Calculated properties

r2SCAN meta-GGA run on cubic Nb6RhAu in Pm-3 finished: EPC constant λ = 1.038, electronic MFP λe (T = 300 K) = 1.604 nm
r2SCAN meta-GGA run on cubic MgRh3B in Pm-3m finished: EPC constant λ = 0.350, electronic MFP λe (T = 300 K) = 5.457 nm